| formula | symmetry | case | functional | remark | result |
|---|---|---|---|---|---|
| Cd3SnS2Se2 | Pmm2 | - | DFT-HSE06 | - | DOS near E_F (about ±0.4 eV) 0.087 states/eV per atom |
| V4AuCuC2 | P-6m2 | neutral V vacancy (site 1 of 2), 32-atom cell | DFT-r2SCAN | - | DOS near E_F (about ±0.4 eV) 0.710 states/eV per atom |
| tetragonal RuTi2 | P4/mmm | - | DFT-r2SCAN | - | DOS near E_F (about ±0.4 eV) 0.778 states/eV per atom |
| tetragonal InSc2YN | P4/mmm | neutral Y antisite on the Sc site (Y_Sc), supercell of 30 atoms | vdW-DF3-opt2 | - | DOS near E_F (about ±0.4 eV) 0.478 states/eV per atom |
| rhombohedral Cr2ZrHf2N5 | R-3m | neutral N vacancy (V_N) (next to 6 Cr), supercell of 40 atoms | DFT-r2SCAN | - | DOS near E_F (about ±0.4 eV) 0.263 states/eV per atom; spin polarization near E_F -28.57 %; total spin moment per cell 18.55 μB; largest single-site spin moment (m_max) 2.597 μB |
| cubic ordered Zr3In0.5Al0.5 | Pm-3 | neutral Al vacancy (V_Al), supercell of 32 atoms | DFT-r2SCAN | - | DOS near E_F (about ±0.4 eV) 1.099 states/eV per atom |
| tetragonal Zn2AuY3 | P4/mmm | - | DFT-r2SCAN | - | DOS near E_F (about ±0.4 eV) 0.648 states/eV per atom |
| Ta2AlC MAX phase | P63/mmc | Zr substituting for Ta, 6.25% Zr | DFT-PBEsol | - | DOS near E_F (about ±0.4 eV) 0.307 states/eV per atom |
| monoclinic Ta2CrZrC4 | C2/m | - | HSEsol | - | DOS near E_F (about ±0.4 eV) 0.158 states/eV per atom; spin polarization near E_F -28.77 %; largest single-site spin moment (m_max) 2.606 μB |
| Rh2CuSi | Fm-3m | Zn substituting for Cu, 1 in 8 | DFT-PBEsol | - | DOS near E_F (about ±0.4 eV) 0.387 states/eV per atom |
| trigonal ZrPt3TeSe7 | P3m1 | - | optB88-vdW | doubtful: the average over energy may be far from the value at the Fermi level itself, and can even change the other way | DOS near E_F (about ±0.4 eV) 0.250 states/eV per atom |
| triclinic Ga3Zn8Sr3 | P-1 | neutral Zn vacancy (V_Zn) (8-fold site), supercell of 28 atoms | vdW-DF-cx | - | DOS near E_F (about ±0.4 eV) 0.437 states/eV per atom |
| monoclinic Zr5ScN6 | C2/m | O at the N position (O_N) (site 1 of 2), substitution level 1/18 | DFT (LDA) | - | DOS near E_F (about ±0.4 eV) 0.315 states/eV per atom |
| rock-salt VN | - | - | DFT-PBEsol | - | DOS near E_F (about ±0.4 eV) 0.849 states/eV per atom |
| Au5Cu3 | Cmmm | neutral Cu vacancy (next to 10 Au and 2 Cu), 32-atom cell | rev-vdW-DF2 | - | DOS near E_F (about ±0.4 eV) 0.298 states/eV per atom |
| Y5SiSe4 | I4/m | neutral Y vacancy (next to 5 Se and 1 Si), 30-atom cell | DFT-r2SCAN | - | DOS near E_F (about ±0.4 eV) 0.313 states/eV per atom |
| HfPt4Se10 | P-3m1 | - | HSE12 | - | DOS near E_F (about ±0.4 eV) 0.056 states/eV per atom |
| tetragonal ZnPt2Sc | I4/mmm | neutral Pt antisite on the Sc site (Pt_Sc), supercell of 32 atoms | DFT-HSE06 | - | DOS near E_F (about ±0.4 eV) 0.217 states/eV per atom |
| tetragonal PtTi | P4/mmm | - | DFT-r2SCAN | - | DOS near E_F (about ±0.4 eV) 0.946 states/eV per atom |
| cubic CoRuTaMg | F-43m | Ni at the Co position (Ni_Co), substitution level 1/8 | MS0 | - | DOS near E_F (about ±0.4 eV) 0.369 states/eV per atom |
| trigonal VTiZrN3 | P3m1 | - | DFT (LDA) | - | DOS near E_F (about ±0.4 eV) 0.571 states/eV per atom |
| trigonal Zn8AgMg3 | P3m1 | - | LAK | - | DOS near E_F (about ±0.4 eV) 0.223 states/eV per atom |
| tetragonal PdRu3Ti8 | P4/mmm | neutral Ti antisite on the Ru site (Ti_Ru) (site 1 of 2), supercell of 48 atoms | r2SCAN+SOC | - | DOS near E_F (about ±0.4 eV) 0.928 states/eV per atom |
| trigonal NbS | P3m1 | Ni at the Nb position (Ni_Nb), substitution level 1/18 | r2SCAN+rVV10 | - | DOS near E_F (about ±0.4 eV) 0.521 states/eV per atom |
| tetragonal Ga3Ta5 | I4/mcm | - | GAM | - | DOS near E_F (about ±0.4 eV) 0.602 states/eV per atom |
| tetragonal Al2ZnNi2 | P4/mbm | - | DFT-r2SCAN | - | DOS near E_F (about ±0.4 eV) 0.244 states/eV per atom |
| Sc2Ti2BiSb | I4mm | - | SG4 | - | DOS near E_F (about ±0.4 eV) 1.093 states/eV per atom |
| hexagonal Al9Fe2Ba | P6/mmm | - | DFT-PBEsol | - | DOS near E_F (about ±0.4 eV) 0.588 states/eV per atom |
| Ti3Se | P1 | - | DFT-r2SCAN | - | DOS near E_F (about ±0.4 eV) 0.777 states/eV per atom |
| AuAg2Sn | I-4m2 | Pt substituting for Ag (site 1 of 2), 1 in 16 | DFT-HSE06 | - | DOS near E_F (about ±0.4 eV) 0.194 states/eV per atom |
| orthorhombic CuAg7 | Cmmm | neutral Ag vacancy (V_Ag) (next to 12 Ag), supercell of 32 atoms | DFT-r2SCAN | doubtful | DOS near E_F (about ±0.4 eV) 0.248 states/eV per atom |
| monoclinic ordered Sc2PSe0.5S0.5 | C2/c | - | r2SCAN+rVV10 | - | DOS near E_F (about ±0.4 eV) 0.364 states/eV per atom |